transition structure for formation of TaBr4Cl and SiH2BrCl via gas-phase ligand exchange of TaBr5 with SiH2Cl2, along the singlet reaction coordinate | ωB97X-D3(BJ) | r(Si–Br) for the bond being formed 2.54 Å | forming-bond Si-Br Mayer BO 0.61
the gas-phase ligand exchange SiBr4 + Zn(C2H5)2 → SiBr3CH2CH3 + Zn(C2H5)Br | ωB97X-D3(BJ) | Si–Br interatomic distance for the bond that reacts in the first reactant 2.18 Å | Si-Br Mayer BO (reacting bond, reactant 1) 1.26 | Hirshfeld charge q_Si in reactant 1 0.25 e | length of the reacting Zn–C bond in the second reactant 1.96 Å | Mayer's bond order for the reacting zinc-carbon bond in the second-listed reactant 0.97 | zinc partial charge in reactant 2 (Hirshfeld scheme) 0.48 e
gaseous SiBr(NMe2)2⁻, singlet, anion of: bromobis(dimethylamido)silicon | ωB97X-D3(BJ) | R_Si–Br 2.616 Å | central atom–ligand distance d(Si–N) 1.779 Å | smallest Br–Si–N bond angle 96 degrees | maximum bond angle θ(Br-Si-N) 97 degrees | ∠N–Si–N 102 degrees
gaseous SiBr(NMe2)2, name: bromobis(dimethylamido)silicon | ωB97X-D3(BJ) | R_Si–Br 2.267 Å | shortest Si–N bond length (central atom to ligand) 1.712 Å | max. central atom-ligand distance d(Si-N) 1.718 Å | smallest Br–Si–N bond angle 107 degrees | maximum bond angle θ(Br-Si-N) 112 degrees | ∠N–Si–N 108 degrees
TS for the gas-phase reaction of MoO2Br2 with SiCl(OSiH3)3 to give MoO2BrCl and SiBr(OSiH3)3, singlet path; second reactant: a molecular model of a chloride; surface modeled: silica | ωB97X-D3(BJ) | r(Si–Br) for the bond being formed 2.50 Å | forming-bond Si-Br Mayer BO 0.62
the transition state of the gas-phase ligand exchange BBr3 + Si2H6 → BHBr2 + SiH3SiH2Br, singlet path | ωB97X-D3(BJ) | r(Si–Br) for the bond being formed 2.54 Å | forming-bond Si-Br Mayer BO 0.56
gaseous SiBr⁻, triplet, anion of: bromosilylidyne radical | ωB97X-D3(BJ) | R_Si–Br 2.403 Å
transition structure for the gas-phase insertion reaction between SiBr4 and SiCl2 to give SiBr3SiBrCl2, along the singlet reaction coordinate | ωB97X-D3(BJ) | r_Si–Br (breaking bond) 2.29 Å | Mayer bond order of the breaking Si–Br bond 0.95 | forming Si-Si bond distance 2.61 Å | Si-Si Mayer bond order (forming bond) 0.55 | r(Si–Br) for the bond being formed 2.67 Å | forming-bond Si-Br Mayer BO 0.44
transition structure for formation of TiHBr3 and SiBr(CH3)3 via gas-phase ligand exchange of TiBr4 with SiH(CH3)3, along the singlet reaction coordinate | ωB97X-D3(BJ) | r(Si–Br) for the bond being formed 2.60 Å | forming-bond Si-Br Mayer BO 0.50
exchange reaction SiBr4(g) + Al(CH3)3(g) → SiBr3CH3(g) + Al(CH3)2Br(g) | ωB97X-D3(BJ) | Si–Br interatomic distance for the bond that reacts in the first reactant 2.18 Å | Si-Br Mayer BO (reacting bond, reactant 1) 1.26 | Hirshfeld charge q_Si in reactant 1 0.25 e | length of the reacting Al–C bond in the second reactant 1.96 Å | Mayer's bond order for the reacting aluminum-carbon bond in the second-listed reactant 1.05 | aluminum partial charge in reactant 2 (Hirshfeld scheme) 0.59 e
first-order saddle point along the gas-phase silylation pathway from SiBr4 + SiH4 to SiH3SiBr3 + HBr, along the singlet reaction coordinate | ωB97X-D3(BJ) | r_Si–Br (breaking bond) 2.74 Å | Mayer bond order of the breaking Si–Br bond 0.53 | r_H–Si (breaking bond) 1.74 Å | Mayer bond order of the breaking H–Si bond 0.32 | forming Si-Si bond distance 2.60 Å | Si-Si Mayer bond order (forming bond) 0.51
abstraction SiBr4(g) + SiH3(g) → SiBr3(g) + SiH3Br(g) | ωB97X-D3(BJ) | Si–Br interatomic distance for the bond that reacts in the first reactant 2.18 Å | Si-Br Mayer BO (reacting bond, reactant 1) 1.26 | Hirshfeld charge q_Si in reactant 1 0.25 e
exchange reaction SiBr4(g) + AlH3(g) → SiHBr3(g) + AlH2Br(g) | ωB97X-D3(BJ) | Si–Br interatomic distance for the bond that reacts in the first reactant 2.18 Å | Si-Br Mayer BO (reacting bond, reactant 1) 1.26 | Hirshfeld charge q_Si in reactant 1 0.25 e | length of the reacting Al–H bond in the second reactant 1.59 Å | Mayer's bond order for the reacting aluminum-hydrogen bond in the second-listed reactant 0.95 | aluminum partial charge in reactant 2 (Hirshfeld scheme) 0.49 e
exchange reaction SiBr4(g) + AlH(CH3)2(g) → SiHBr3(g) + Al(CH3)2Br(g) | ωB97X-D3(BJ) | Si–Br interatomic distance for the bond that reacts in the first reactant 2.18 Å | Si-Br Mayer BO (reacting bond, reactant 1) 1.26 | Hirshfeld charge q_Si in reactant 1 0.25 e | length of the reacting Al–H bond in the second reactant 1.59 Å | Mayer's bond order for the reacting aluminum-hydrogen bond in the second-listed reactant 0.94 | aluminum partial charge in reactant 2 (Hirshfeld scheme) 0.55 e
intermediate in the aqueous cleavage of the Si-Br bond of SiH3-Br by water (helped by HF), 3 further explicit waters, etchant at 1 mol/L, associative path; at this point: adduct | B3LYP-D4/C-PCM | internuclear distance of the scissile Si–Br bond to the leaving group 2.712 Å | silicon–oxygen distance in the new bond 1.856 Å | ∠(new bond, bond to LG) 177 degrees
gaseous SiBr(OMe)2⁻, singlet, anion of: bromodimethoxosilicon | ωB97X-D3(BJ) | R_Si–Br 2.551 Å | shortest Si–O bond length (central atom to ligand) 1.686 Å | max. central atom-ligand distance d(Si-O) 1.713 Å | smallest Br–Si–O bond angle 94 degrees | maximum bond angle θ(Br-Si-O) 98 degrees | ∠O–Si–O 98 degrees
gaseous SiBr(OMe)2⁺, singlet, cation of: bromodimethoxosilicon | ωB97X-D3(BJ) | R_Si–Br 2.105 Å | central atom–ligand distance d(Si–O) 1.561 Å | smallest Br–Si–O bond angle 118 degrees | maximum bond angle θ(Br-Si-O) 122 degrees | ∠O–Si–O 120 degrees
SiBr4 + HCl → SiBr3Cl + HBr protolysis transition state in the gas phase, along the singlet reaction coordinate | ωB97X-D3(BJ) | r_Si–Br (breaking bond) 2.51 Å | Mayer bond order of the breaking Si–Br bond 0.75 | r_H–Cl (breaking bond) 1.41 Å | Mayer bond order of the breaking H–Cl bond 0.66 | r(Si–Cl) for the bond being formed 2.32 Å | forming-bond Si-Cl Mayer BO 0.70
first-order saddle point along the gas-phase silylation pathway from SiBr4 + Si2H6 to SiH3SiBr3 + SiH3Br, along the singlet reaction coordinate | ωB97X-D3(BJ) | r_Si–Br (breaking bond) 2.47 Å | Mayer bond order of the breaking Si–Br bond 0.70 | breaking Si-Si bond distance 2.50 Å | breaking Si···Si Mayer bond order 0.53 | forming Si-Si bond distance 2.53 Å | Si-Si Mayer bond order (forming bond) 0.57